First-principles data

Bi2O2Te in I4/mmm, gap: own, wavelength: 365, period: 100, width: 30, height: 150 by r2SCAN, with independent particles → film's refractive index n at 365 nm 3.51, film's extinction coefficient k at 365 nm 2.34
Fe5B2 in C2/c, gap: HSE06, wavelength: 365, period: 100, width: 30, height: 150 by r2SCAN, with independent particles → film's refractive index n at 365 nm 2.34, film's extinction coefficient k at 365 nm 2.65